Computed values

1. Si2H6 adsorbed on Ir(111) precovered with 7.8 Si per nm², 1.03 nm² cell: optB88-vdW//rev-vdW-DF2 (remark: the same calculation in rev-vdW-DF2 missed its lab check on clean surfaces) adsorption energy E_ads (negative = bound) -0.42 eV
2. XeF2 on trimethylsilylated α-cristobalite SiO2(101) (2.4 OSiMe3 and 2.4 OH per nm²), molecular adsorption, coverage 0.61 nm⁻²: ωB97M-V//r2SCAN+rVV10 (remark: not checked against measurements; distant slab atoms move, so it may depend on the cell's size; one of several forms of this termination; at best metastable, as a reacted form is lower in r2SCAN+rVV10) adsorption energy (negative if bound) -0.64 eV
3. iPr-dad adsorbed on Si-terminated CoSi2(111), iPr-dad: 1,4-diisopropyl-1,4-diazabutadiene: r2SCAN+rVV10//rev-vdW-DF2 (remark: the same calculation in rev-vdW-DF2 missed its lab check) adsorption energy E_ads (negative = bound) -3.06 eV, formation energy w.r.t. CH4(g) + NH3(g) + H2(g) 6.34 eV
4. HCOOH on beta-Si3N4 (0001) having 6.0 OH/nm² plus 6.0 NH/nm², molecular adsorption, coverage 0.67 nm⁻²: ωB97M-V//r2SCAN+rVV10 (remark: not checked against measurements; the surface is metastable, as it has a lower form) adsorption energy (negative if bound) -0.71 eV
5. H2 on hydroxylated hexagonal La2O3(0001) at 10.0 OH nm⁻², molecular adsorption, coverage 0.83 nm⁻²: HSE06-D3//r2SCAN+rVV10 (remark: not checked against measurements; one of several forms of this termination; the surface is metastable, as it has a lower form) adsorption energy (negative if bound) -0.14 eV
6. AlClI2 adsorbate on the Al/Sc-terminated Al3Sc(111) facet: rev-vdW-DF2 (remark: this method missed its lab check) adsorption energy E_ads (negative = bound) -2.32 eV, formation energy relative to Al(s), HCl(g), HI(g) and H2(g) -5.13 eV
7. SiMe3Cl adsorbed on hydroxylated monoclinic HfO2(-111), with 2.3 terminal OH and 2.3 bridging OH per nm², molecular adsorption, coverage 0.76 nm⁻²: RPA@PBEsol//r2SCAN+rVV10 (remark: not checked against measurements; at best metastable, as a reacted form is lower in r2SCAN+rVV10) adsorption energy (negative if bound) -0.64 eV
8. (CH3)3SiCl adsorbed on bare Cu(111), molecular adsorption, coverage 1.14 nm⁻²: vdW-DF2 (remark: the same calculation in r2SCAN+rVV10 missed its lab check) adsorption energy (negative if bound) -0.39 eV